DFT results

Q: What does r2SCAN on r2SCAN+rVV10 geometries give for reacted Ti(NEtMe)4 (turned into C12H33N4Ti (with H from the slab, on O)) on α-cristobalite SiO2(101) with 4.9 single silanols per nm² (coverage 0.61 per nm²) (remark: other products may be lower)?
A: The shift of the vacuum level by the adsorbate (relative to the adsorbate-free surface) is -0.71 eV.